[r2SCAN+rVV10] monoclinic B9 Br3 H1 N9 Sb2 (C2, No. 5), (001) surface: surface energy = 0.13 J/m²
[r2SCAN meta-GGA] monoclinic lithium alanate (P2/c, No. 13), (010) surface: surface energy = 0.29 J/m²
[r2SCAN meta-GGA] cubic Fe15 Pd1 (Pm-3m, No. 221), (111) surface: surface energy = 2.67 J/m²
[r2SCAN+rVV10] tetragonal Ca2 S4 Sn1 (I-4, No. 82), (112) surface: surface energy = 0.35 J/m²
[r2SCAN meta-GGA] Rb2KP (F-43m), (100) surface (remark: perhaps lowered by a distortion): surface energy = 0.18 J/m²
[r2SCAN meta-GGA] LiSr2HgSnBi (P3m1), (10-12) surface: surface energy = 0.63 J/m²
[r2SCAN meta-GGA] fluorite-type strontium dichloride (Fm-3m, No. 225), (111) surface: surface energy = 0.23 J/m²
[r2SCAN meta-GGA] LiAlCr4S8 (F-43m), (311) surface: surface energy = 0.73 J/m²
[r2SCAN meta-GGA] cubic potassium magnesium hydride (Pm-3m, No. 221), (100) surface: surface energy = 0.46 J/m²
[r2SCAN meta-GGA] orthorhombic B1 Be4 Li1 N4 (Pmmn, No. 59), (021) surface: surface energy = 0.68 J/m²
[r2SCAN meta-GGA] tetragonal Ag4 Au4 F32 K5 Tb1 (P4, No. 75), (111) surface: surface energy = 0.29 J/m²
[r2SCAN+rVV10] triclinic As14 Cs10 I2 Mo1 O3 S1 (P1, No. 1), (1-10) surface: surface energy = 0.19 J/m²
[r2SCAN meta-GGA] MoMn2C (Pnma), (021) surface: surface energy = 2.07 J/m²
[r2SCAN+rVV10] hexagonal Fe3 Ge1 Mn1 Ta1 (P63mc, No. 186), (0001) surface: surface energy = 2.65 J/m²
[r2SCAN meta-GGA] trigonal Al3 Co1 Fe1 (P3m1, No. 156), (11-20) surface: surface energy = 1.61 J/m²
[r2SCAN meta-GGA] trigonal Al1 As2 Ga1 S1 Zn1 (P3m1, No. 156), (01-14) surface: surface energy = 0.69 J/m²
[r2SCAN+rVV10] tetragonal Cu1 Na1 Te1 (P4/nmm, No. 129), (112) surface: surface energy = 0.40 J/m²
[r2SCAN meta-GGA] orthorhombic Fe2 Li2 O9 Ru2 (Pbcn, No. 60), (102) surface (remark: perhaps lowered by a distortion): surface energy = 1.30 J/m²
[r2SCAN meta-GGA] Tc3Mn4Os (Pm), (001) surface: surface energy = 2.16 J/m²
[r2SCAN meta-GGA] tetragonal Al1 Fe5 Ga2 (I4/mmm, No. 139), (114) surface: surface energy = 1.72 J/m²
[r2SCAN+U] orthorhombic Cu1 Ni1 O2 (Cmcm, No. 63), (021) surface: surface energy = 1.10 J/m²
[r2SCAN meta-GGA] cubic Ir4 Pa1 Sb4 Sc3 (P-43m, No. 215), (210) surface: surface energy = 1.36 J/m²
[r2SCAN meta-GGA] strontianite (strontium carbonate) (Pnma, No. 62), (101) surface: surface energy = 0.53 J/m²
[r2SCAN+rVV10] monoclinic Pb1 Rb2 Sn1 (C2/c, No. 15), (10-1) surface: surface energy = 0.30 J/m²
[DFT (PBEsol)] rock-salt thorium(IV) carbide (Fm-3m, No. 225), (100) surface: surface energy = 0.98 J/m²
[r2SCAN meta-GGA] orthorhombic H1 O2 Ru1 (Pmn21, No. 31), (110) surface (remark: perhaps lowered by a distortion): surface energy = 1.13 J/m²
[r2SCAN+rVV10] tetragonal Al3 Cu2 Fe1 Te8 Zn1 (P-421m, No. 113), (001) surface (remark: may be polar): surface energy = 0.42 J/m²
[r2SCAN meta-GGA] CeMnFeB6 (Pbam), (041) surface: surface energy = 2.01 J/m²
[r2SCAN meta-GGA] Be2C (P63mc), (0001) surface (remark: may be polar): surface energy = 1.04 J/m²
[r2SCAN meta-GGA] TiNb3B8 (P6/mmm), (11-21) surface: surface energy = 2.30 J/m²
[r2SCAN+rVV10] ZrSe2S (Pnma), (201) surface: surface energy = 0.33 J/m²
[r2SCAN meta-GGA] MgOs2O6 (Pnn2), (100) surface: surface energy = 1.14 J/m²